Calculated properties

## free-standing (101) slab of polar orthorhombic (Pca21) Hf₀.₅Zr₀.₅O₂ with 8 cation layers, polar axis c, Hf and Zr in alternate planes, with 1 × (OH⁻ added on the positive face and H⁺ added on the negative face) per 37 Å² cell
HSE06 on r²SCAN+rVV10 geometries results
remark: not checked against measurements; the bare film is only metastable; sensitive to the arrangement of H
IP − IP_bare (each from the bulk valence band edge and averaged over both faces): -0.48 eV

## Si(100)-(2×1) fully covered by NH₂–Si–Si–H dimers, all oriented the same way within the row, etch step (*Si)2(*SiH)Si(NH2) + HBr(g) → (*Si)2(*SiH)SiBr + NH3(g) (HBr replacing NH2), 1.18 nm² cell
r²SCAN+rVV10 results
remark: this method missed its lab check on barriers; a higher saddle may lie on the way; a lower path may exist; the saddle covers only a later part of the step; the saddle covers only part of the step
activation energy of the reverse reaction starting from the adsorbed products: 0.48 eV

## SiI₃-elimination step cyclo[CH(SiI₃)CHCHCHCH]* → (Cp)* + SiI₃* on a Ni/Si-terminated NiSi(010) slab (cell axes ordered b < a < c)
RPBE//rev-vdW-DF2 results
reaction barrier measured from the adsorbed reactant: 1.13 eV
TS energy vs. gas-phase reactant: 0.47 eV

## 3C-SiC (F-43m), V migration by the interstitial mechanism, path: the lowest for long-range travel, charge +2
r2SCAN results
remark: a change of spin could lower the barrier; a rival form or path lies close; not checked against measurements
activation volume for migration (positive when the barrier increases with pressure): 2.4 Å^3
lowest slope of migration energy vs. tensile biaxial strain in the (001) plane among hop orientations: -116 meV/%
strain derivative of the migration barrier for biaxial strain in the (001) plane (tensile positive), maximum over orientations: 16 meV/%
smallest signed change in migration barrier per unit tensile strain over all orientations, uniaxial stress along [110]: -148 meV/%
(∂Em/∂ε)_max over orientations, uniaxial stress along [110], tension positive: 109 meV/%

## Al(CH₃)₂I adsorbed on the Al/Cu-terminated (001) surface of η2-CuAl, indexed with b < c < a
rev-vdW-DF2 results
minimum bond length from adsorbed-species aluminum to surface copper: 2.38 Å
shortest bond from adsorbate Al to surface Al: 2.71 Å
minimum bond length from adsorbed-species carbon to surface aluminum: 2.19 Å
minimum bond length from adsorbed-species iodine to surface aluminum: 2.78 Å
max. Al-C bond length (adsorbate): 2.18 Å
d(Al–I) in the adsorbate: 2.78 Å

## Al₈SbAs₇ (F4̄3m), point defect Cuᵢ, an ordered alloy
r²SCAN with HSE06 band edges results
remark: a lower state may be missing
maximum stable charge state: 1 e
q_min (lowest stable charge state): 0.00 e

## Hf₀.₇₅Zr₀.₂₅O₂:Ca (Pca2₁, 3.12% cation-site substitution, 1.56% of O sites vacant for charge balance), stress-free, one quasi-random Hf23Zr8CaO63 cell
r²SCAN+rVV10 results
calculated density: 9.120 g/cm^3
effective infrared-active mode frequency: 307 cm⁻¹

## cation–anion codoped Pca2₁ HfO₂ (Sc on 6.25% of cation sites, H on 3.12% of anion sites), stress-free, one quasi-random Hf30Sc2O62H2 cell, uniform polarization reversal with the polar and spacer layers swapping roles
LDA results
remark: not checked against measurements; another path to the same state is lower
ΔEsw (switching barrier): 144.9 meV per formula unit

## amorphous indium-gallium oxide (1:1 In:Ga), In atom (bonded to 6 O; 2.66 Å from the defect) at an O vacancy (charge +2; the missing O was bonded to 3 In; nearest metals In at 2.7 Å, In at 2.7 Å, Ga at 2.8 Å, In at 2.9 Å and In at 3.2 Å)
r2SCAN results
remark: not checked against measurements; a learned potential made the glass; without the cell's charged background, about 0.2 eV higher per unit of positive charge; with the core hole its sign may differ
initial-state In 1s core-level shift (CLS) from the mean In binding energy in the defect-free film: 0.45 eV
ΔEB(In 1s, initial state) with respect to the same site in the defect-free cell: 0.33 eV

## Cu₂O (Pn3̄m), point defect Hᵢ, charge +1, Cs symmetry, atom: the defect's H, with 1 O as neighbours
r2SCAN results
remark: the structure may be metastable in r2SCAN
highest single-atom vibrational wavenumber with all other atoms frozen: 3326 cm⁻¹
Einstein wavenumber along the intermediate principal axis (all other atoms fixed): 860 cm⁻¹
lowest principal Einstein frequency of the atom with the rest of the lattice held fixed: 830 cm⁻¹

## CH₃NC(CH₃)NC_ads on cobalt (0001)
optB88-vdW//rev-vdW-DF2 results
remark: the same calculation in rev-vdW-DF2 missed its lab check
energy of formation from CH₄(g), NH₃(g) and H₂(g): 4.19 eV

## hydroxylated (0001) surface of wurtzite ZnO with 5.6 bridging OH groups per nm², Cl atom (bonded to 2 Zn of the surface; accepting an H bond from O) of reacted HCl (split into Cl (on Zn) and H (on O)), coverage 0.92 per nm²
HSE06 ΔSCF on r²SCAN+rVV10 geometries results
remark: not checked against measurements; the slab has an unscreened polarization field; other products may be lower
Cl 2p3/2 BE shift (reference: Cl attached to H in HCl vapor): -5.52 eV

## AlV₂C (P6₃/mmc), one excess W atom, having taken the site of one Al, which it pushed off
r2SCAN results
μ(W): 0 Bohr magnetons
Ω_rel: 17.6 Å^3
d_min(W-Al): 2.57 Å
d_min(W-V): 2.72 Å

## CH₃C(CH₂)N* → CH₃CN* + CH₂* on Co-precovered, Si-terminated CoSi₂(111) (2.7 Co/nm²), 1.12 nm² cell
RPBE//rev-vdW-DF2 results
reaction barrier measured from the adsorbed reactant: 1.19 eV
reverse activation energy relative to the separately adsorbed products: 0.60 eV
transition-state energy relative to that on the clean surface, both referenced to the gas phase: -0.24 eV

## α-cristobalite SiO₂(101) slab terminated by 4.9 single Si–OH groups per nm² of surface, etch step (*NH)2(*O)SiF + CH3F(g) → (*NH)2SiF2 + *OCH3 (CH3F breaking the Si-O back bond; NH in place of two of the site's O neighbours), 1.63 nm² cell
HSE06-D3(BJ)//r²SCAN+rVV10 results
remark: not checked against measurements
product energy minus the sum of the isolated reactant energies: 0.59 eV

## amorphous Ga2O3, O atom (neighbours Ga at 1.81 Å (which has 4 O), Ga at 1.82 Å (4 O), Ga at 1.92 Å (3 O); 3.01 Å from the defect) at an O vacancy (charge 0; the missing O was bonded to 3 Ga; nearest metals Ga at 1.6 Å, Ga at 1.6 Å, Ga at 2.7 Å, Ga at 3.1 Å and Ga at 3.6 Å)
r²SCAN with half a core hole results
remark: such values missed their lab check; a learned potential made the glass
ΔE_onset (O K-edge XAS, relative to the same atom without the defect): 0.16 eV
shift in the center of gravity of the O K-edge absorption relative to the same atom without the defect: 0.08 eV

## gaseous ZnEt2(NMe3), name: diethyl(trimethylamine)zinc
G0W0@ωB97X-D3(BJ)//ωB97X-D3(BJ) results
remark: not checked against measurements
ionisation energy of occupied level 14, counted from the highest, degenerate levels grouped: 14.6 eV
ionisation energy of occupied level 15, counted from the highest, degenerate levels grouped: 14.7 eV
ionisation energy of occupied level 16, counted from the highest, degenerate levels grouped: 15.2 eV
ionisation energy of occupied level 17, counted from the highest, degenerate levels grouped: 15.3 eV
ionisation energy of occupied level 18, counted from the highest, degenerate levels grouped: 16.6 eV
ionisation energy of occupied level 19, counted from the highest, degenerate levels grouped: 17.0 eV

## amorphous gallium-zinc oxide (5:1 Ga:Zn), O atom (bonded to 2 Ga; to 2 Ga and 1 Zn without the defect; 1.48 Å from the defect) at interstitial H (charge -1; as a hydroxyl; nearest metals Zn at 2.5 Å, Ga at 2.5 Å, Ga at 2.6 Å, Ga at 2.6 Å and Ga at 2.8 Å)
r2SCAN results
remark: such values missed their lab check; a learned potential made the glass; metals trap two of the electrons
¹⁷O quadrupolar coupling constant C_Q: -5.26 MHz
EFG asymmetry parameter η: 0.21

## β-ZrF₄(100) with one added ZrF₄ unit, reaction Zr* + 4 F* + 2 Hacnac(g) → ZrF2(acnac)2(g) + 2 HF(g) (acnac = 4-iminopent-2-en-2-olate) at the added Zr atom (originally bonded to 6 F), 1.54 nm² cell
r²SCAN+rVV10 results
remark: this method missed its lab check on which materials etch
overall ΔE per removed atom: 1.96 eV

## H₃PO₄-assisted hydrolysis of the Si–N bond in the silicon nitride cluster model Si(OH)₃-NH₂ in aqueous solution, 3 further explicit waters, etchant at 1 mol/L, associative path
ωB97M-V/SMD//B3LYP-D4 results
remark: this method missed its lab check; another of the molecules may react from a side branch more easily; ωB97M-V's Si-N barriers are far below those from measured etch rates
Gibbs free energy barrier at 25 °C (largest rise from the reactants or any preceding minimum): 31.4 kJ mol⁻¹
lg(k/s⁻¹) per bond from Eyring theory at 25 °C and c(etchant) = 1 mol/L: 7.3

## rearranged hydroxylated hexagonal La₂O₃(0001) surface with OH groups, after substitution of Br for 7.5 OH per nm², 1.20 nm² cell
r²SCAN+rVV10 results
remark: a rebuilt layer, which a real surface needn't reach; from a provisional projection
⟨ICOHP⟩ of intact La–O back bonds before modification (lifted surface La bearing 2 added Br): -3.43 eV
mean ICOHP per surviving La–O back bond on the modified surface (lifted surface La bonded to 2 of the added Br atoms): -4.06 eV

## hydroxylated bixbyite In₂O₃(111) surface with 3.4 bridging OH groups per nm², O atom (in C2H6InO3; bonded to 2 O) of the adsorbed product of the step O-InMe2* + O3 → O-InMe(CH2-OOOH)* (earlier: InMe3 binds at O-H and loses Me as CH4), coverage 0.56 per nm²
r²SCAN on r²SCAN+rVV10 geometries results
remark: the product may have lower forms; less sure, as electrons probably drifted into a level that the hole pulls down
final-state Bader charge of O, including the core-hole charge: -0.09 e
Bader electrons gained by the adsorbate upon core-hole creation (overestimates the charge transfer): 0.30

## CH₃OH(a) → CH₃O(a) + H(a) on Ru(101̄5) precovered with 1.2 2,4-dimethylpentadienyl/nm², 1.69 nm² cell, dmpd: 2,4-dimethylpentadienyl
harmonic transition-state theory on RPBE//rev-vdW-DF2 results
remark: any barrier to entering the layer is left out
log₁₀ of the reaction probability per gas-surface collision at 300 °C, without blocking by the layer: -4.7

## regular Si-Si bond with added OH near the interface of SiO2 on Si0.75Ge0.25(001) strained to Si, 1.6 Å into the Si0.75Ge0.25 from interface 1
r2SCAN results
remark: one site in one model; a lower structure may be missing; not checked against measurements
BE relative to a free OH radical (positive = bound), charge state +1 initial and final: 4.79 eV
binding energy (positive if bound) relative to a free OH radical, Fermi level at the VBM of Si₀.₇₅Ge₀.₂₅: 3.47 eV
OH binding energy vs. the free radical, positive when bound, EF at Si₀.₇₅Ge₀.₂₅ mid-gap: 3.18 eV
binding energy of OH (positive for bound) referenced to the free OH radical, EF at the conduction-band minimum of Si₀.₇₅Ge₀.₂₅: 2.90 eV

## [WO₂(C₂H₄NO₂)(OH)₂]⁻ anion in water, octahedral, singlet, ligand bound by 1 O on N and 1 carbonyl O, protonated at amide N; ligand, in any protonation state: acetohydroxamate
B3LYP-D4/C-PCM with 12 explicit outer waters results
mean bond length from W to the ligand's O on N: 2.175 Å
mean bond length from W to the ligand's carbonyl O: 2.281 Å
average W–O(oxo) bond length: 1.760 Å
W–O(H) bond length (avg.): 1.948 Å
number of H-bonds donated by the solute to the outer waters: 2
no. of H-bonds accepted from outer H₂O: 6

## Mn substitution at Mo paired with a neighbouring H adatom, free-standing 2D 2H-MoSe₂
r²SCAN+rVV10 results
remark: the same atoms are lower as another defect; not checked against measurements
complex binding energy (neutral defects, positive = bound): 1.26 eV

## Al(C₂H₅)₂F* → Al(C₂H₅)₂* + F* on Al/Ru-terminated RuAl(110)
rev-vdW-DF2 results
remark: this method puts whole depositions too far uphill
reaction energy at infinite separation of the adsorbed species: 0.58 eV

## WN (Pm3̄m), Feᵢ migration
optB86b-vdW on r²SCAN geometries results
local magnetic moment on Fe in the transition state: 0 Bohr magnetons

## cubic ZnS, point defect Sc_Zn, in its lowest form at each charge
HSE06 results
remark: not checked against measurements
relaxation volume in charge state 0: 11.9 Å^3
biaxial strain coefficient of the defect formation energy ((001) plane, tensile positive), lowest value over all orientations, charge state 0: -54 meV/%
largest (most positive or least negative) strain derivative of the formation energy among defect orientations, (001) biaxial tension, q = 0: -29 meV/%
dE_f/dε for uniaxial stress ∥ [110] (ε > 0 in tension, q = 0, min. over orientations): -28 meV/%
strain sensitivity of the defect formation energy under [110] uniaxial tensile stress, signed maximum over orientations (q = 0): -15 meV/%

## C (Fd-3m), S on C's site next to S on C's site, charge 0
r2SCAN results
remark: such values missed their lab check; one k-point can split like atoms by about 0.3 eV
initial-state chemical shift of the C 1s binding energy with respect to the defect-free host, averaged over 2 atoms located 2.1 Å from the center of the defect: -0.45 eV
initial-state chemical shift of the C 1s binding energy with respect to the defect-free host, averaged over 4 atoms located 2.2 Å from the center of the defect: -0.49 eV
initial-state ΔBE(C 1s) vs. defect-free crystal (single atom at r = 2.6 Å from defect center): 0.24 eV
initial-state chemical shift of the C 1s binding energy with respect to the defect-free host, averaged over 9 atoms located 2.7 Å from the center of the defect: 0.23 eV

## zircon-type HfSiO₄, nearest-neighbor La_Hf–Ti_Hf pair, charge +1, spin 1, about C1 symmetry, nucleus: O with 1 Si at 1.65 Å and 1 Hf at 2.08 Å, 7.05 Å from the atom with the most spin
HSE06 results
¹⁷O A_iso: -28.9 MHz
axial component of the ¹⁷O hyperfine tensor, (A∥ − A_iso)/2: -44.3 MHz
quadrupolar coupling constant χ of oxygen-17: -8.93 MHz
EFG asymmetry parameter η: 0.81
Voronoi spin population of the atom: 0.540 electrons
Ns↑ − Ns↓ in the atom's PAW sphere: 0.011 electrons

## hydroxylated monoclinic HfO2(001), with 7.6 bridging OH per nm², surface O atom (bonded to 2 Hf, and to Mo of the adsorbate; 0.3 Å below the adsorbate-free surface's top heavy atom) beside intact adsorbed MoO2Cl2, coverage 0.95 per nm²
r²SCAN+rVV10 results
bond length d(O-Hf): 2.11 Å
O(surface)-Mo(adsorbate) bond distance: 1.92 Å